First-principles data

Ba2O6RuZr (C2/m, #12) by GGA-PBE => mean interatomic distance between barium and its 8 nearest neighbouring atoms 2.753 Å